Simulation summary

r²SCAN gives CoPd12Pt3 [P4/mmm, no. 123] a mean atomic volume of 14.8 A^3/atom.
r²SCAN predicts that Sr2Pd3Zn5 [Ibam, no. 72] has a 4d-projected local density of states at the Fermi level per eV per strontium atom of 0.53, a 4d-projected local density of states at the Fermi level per eV per palladium atom of 0.16 and a 3d-projected local density of states at the Fermi level per eV per zinc atom of 0.008.
r²SCAN gives YCu2O4 [I41/a, no. 88] a compression modulus of 175 GPa.
r2SCAN+rVV10 gives CuS3I [P1, no. 1] a computed minimum direct band gap of 1.82 eV and a computed band gap in the presence of spin-orbit coupling of 1.48 eV.